Calculated properties

formula & symmetry & system & functional & result \\
\hline
monoclinic intermetallic SrCu$_{2}$Sn$_{2}$Bi$_{4}$ & P2$_{1}$/m, monoclinic & - & DFT-r2SCAN & density 8.31 g/cm³; decomposition energy (negative if stable) 43 meV atom⁻¹; E$_{coh}$ 3.00 eV per atom; density of states at the Fermi level 0.29 per eV per atom \\
TiRu3B2 & Amm2 & - & DFT-r2SCAN & ΔE$_{f}$ -0.50 eV per atom \\
orthorhombic Cr$_{2}$Se$_{2}$S & Pna2$_{1}$, orthorhombic & - & DFT-HSE06 & theoretical smallest direct gap 0.87 eV \\
Ni8Sn & I4/mmm & - & DFT-PBEsol & compression modulus 210 GPa \\
NaSrAs & P4/nmm & - & DFT-r2SCAN & magnetization M 0.00 Bohr magnetons per atom \\
monoclinic gallium sulfide Ga$_{3}$S$_{4}$ & P2$_{1}$/c, monoclinic & - & r2SCAN+rVV10 & mean atomic volume 22.7 Å³ per atom \\
VSbF8 & P-1 & - & r2SCAN+U & mean atomic volume 14.8 Å³ per atom \\
Cr2TiO6 & P21 & - & r2SCAN+U & density 4.66 g/cm³; decomposition energy (negative if stable) 40 meV atom⁻¹; density of states at the Fermi level 0.07 per eV per atom \\
MnP-type platinum monogermanide & - & (101)-oriented surface & DFT-r2SCAN & surface energy per unit area 1.16 J/m² \\
monoclinic BeInAlSiN$_{4}$ & Pc, monoclinic & - & DFT-HSE06 & theoretical energy band gap 4.31 eV \\
monoclinic SmMn$_{2}$InSi$_{2}$O$_{10}$ & C2, monoclinic & - & DFT-HSE06 & density 5.39 g/cm³; decomposition energy (negative if stable) 59 meV atom⁻¹ \\
tetragonal intermetallic K$_{2}$Pt$_{4}$GaAl & I$\bar{4}$, tetragonal & - & DFT-r2SCAN & magnetization M 0.00 Bohr magnetons per atom \\